Computed values

formula  space group  case  method  remark  result
Pb₂AgIO₆  Pa-3, no. 205  (100) facet  r²SCAN+U  perhaps lowered by a distortion  surface energy σ 0.49 J m⁻²
AlZnBS₄  I-4, no. 82  -  r2SCAN meta-GGA  -  crystal density 2.93 g cm⁻³; energy relative to competing phases 28 meV per atom; cohesive energy per atom 4.19 eV/atom